We ran r2SCAN+U on Cu3Cd2O5 (Cmmm) and found that its total magnetic moment per atom is 0.00 μB/atom.

When CoHfLaSi (Pmm2) is calculated with r²SCAN, the total magnetic moment per atom is 0.28 μB/atom.

When MnLaSrSbO6 (Pc) is calculated with r2SCAN+U, the total magnetic moment per atom is 0.00 μB/atom.

We ran r²SCAN on CaGe2Bi2 (R-3m) and found that its total magnetic moment per atom is 0.00 μB/atom.